We ran r²SCAN+rVV10 on a (101̄0) slab of Al₂(CN₂)₃ (No. 167) and found that its surface energy is 0.83 J/m².